DFT results

Q: What does r²SCAN+rVV10 with HSE06 band edges give for S-site Cl (Cl_S) in HfS3 (Cmcm) (direct coordinates 0 0.72 0.25, Wyckoff symbol 4c)?
A: The charge-state transition level (+1/−1) referenced to the VBM is 1.31 eV, the charge-state transition level (+1/−1) under the CBM is 0.48 eV, the charge-state transition level (−1/−3) referenced to the VBM is 1.74 eV and the charge-state transition level (−1/−3) under the CBM is 0.05 eV.

Task: estimate the r²SCAN with HSE06 band edges result for N-site C (C_N) in Mg2N3Ta (C2/m) (crystallographic site 4i, (x, y, z) = (0.23, 0, 0.74)) (remark: further charges may be stable).
Answer: unpaired-spin count for q = 0 1 and unpaired-spin count for q = -1 0.00